DFT results

Within r2SCAN with HSE06 band edges, W substituting for Nb in LiNb₃O₈ (Cmcm) (Wyckoff position 8f (0, 0.13, 0.56)) (remark: further charges may be stable) is found to have a (0/+1) charge transition level below the CBM of 0.60 eV.
Within HSE06 hybrid DFT, CaCr₃(BO₃)₄ (R32) is found to have a magnitude of the largest Cr magnetic moment within atomic spheres of 2.50 μB.
Within r2SCAN meta-GGA, CsRbAu₂Hg₂ (P3̄m1) is found to have a magnitude of e²qQ/h at the Hg site of 308 MHz and a highest NQR transition frequency for Hg of 154 MHz.
Within r2SCAN meta-GGA, Cu2GaAlSe4 (I-4) is found to have a hole polaron effective mass of 0.69 m0.